Simulation summary

When the Ta–S complex (Ta_Hf–S_O) in monoclinic hafnium dioxide (charge 0, spin 1/2, on the O site with 3 Hf at a mean 2.08 Å, about C1 symmetry, nucleus: Hf with 7 O at 2.04 to 2.24 Å, 3.35 Å from the atom with the most spin) is calculated with DD-PBE0 on HSE06 geometries (remark: hardly checked against measurements for such a metal; the isotropic part lacks core polarization), the isotropic hyperfine coupling constant of ¹⁷⁷Hf is 18.7 MHz and the ¹⁷⁷Hf anisotropic hyperfine parameter b (A∥ = a + 2b) is -0.40 MHz.